Computed values

- NaTaO$_3$(010) covered by Ta(110): r2SCAN+rVV10 separation between the metal and substrate slabs 1.36 Å
- ScAuSn(110) (F$\bar{4}$3m) covered by InSb(110) (F$\bar{4}$3m): r2SCAN+rVV10 with HSE06 band edges hole barrier from the film into the substrate -0.648 eV, electron barrier from the substrate into the film -0.715 eV